Simulation summary

| crystal | space group | case | functional | result | measured |
|---|---|---|---|---|---|
| zinc-blende InP | F-43m | - | HSE06@PBE | calculated largest eigenvalue gap in the neighborhood of the Fermi level 1.467 eV; calculated gap between the highest occupied and lowest unoccupied levels 1.467 eV | band gap = 1.34 eV (298 K) |
| Na2AgCuO4 | P-1 | N_{O} center (site 2 of 2), 1 in 12 | PBE0 | calculated largest eigenvalue gap in the neighborhood of the Fermi level 2.960 eV; calculated gap between the highest occupied and lowest unoccupied levels 2.960 eV; total spin moment per cell 1 μ_B; maximum site-projected spin moment 0.729 μ_B | - |